| crystal | functional | remark | shortest interfacial Hf–N bond, adsorbate Hf to surface N [Å] | shortest adsorbate-surface Hf-Hf bond length [Å] | shortest interfacial I–Hf bond, adsorbate I to surface Hf [Å] | shortest interfacial N–Hf bond, adsorbate N to surface Hf [Å] | intra-adsorbate Hf–I bond length [Å] | intra-adsorbate I–H bond length [Å] |
|---|---|---|---|---|---|---|---|---|
| adsorbed Hf(HI)(NH) on Hf/N-terminated HfN(100) | rev-vdW-DF2 | the program warned about an electronic state; some starts fell apart, so it may be short-lived | 2.10 | 3.07 | 3.35 | 2.09 | 2.85 | 1.94 |